First-principles data

crystal; symmetry; method; transport spin polarization [%]; smallest principal plasma frequency [eV]; maximum directional plasma frequency ω_p,max [eV]; ρ_0λ [10⁻¹⁶ Ω m²]; (ρλ)_min (best transport axis) [10⁻¹⁶ Ω m²]; ρλ along the worst axis [10⁻¹⁶ Ω m²]
Co3ZrB2; P6/mmm; DFT (r2SCAN); 0.0; 2.96; 6.75; 10.5; 5.0; 23.0
Ni2Co3Th; P6/mmm; DFT (r2SCAN); 0.0; 3.07; 3.31; 13.8; 13.5; 14.0